| formula | symmetry | case | theory | remark | A_iso(⁷⁷Se) [MHz] | ⁷⁷Se anisotropic HFCC A_dip (A∥ = A_iso + 2A_dip) [MHz] |
|---|---|---|---|---|---|---|
| monoclinic HfO2 | P21/c, #14 | selenium-for-oxygen substitution, charge +1, spin 1/2, on the O site with 3 Hf at a mean 2.08 Å, about C1 symmetry, nucleus: Se with 2 O at 2.44 to 2.55 Å and 4 Hf at 2.49 to 2.91 Å, part of the defect and with the most spin | PBEsol on HSE06 geometries | this charge is never the stable one; the isotropic part lacks core polarization; in a test radical the isotropic part was over 25% off the all-electron value | 16.0 | 285 |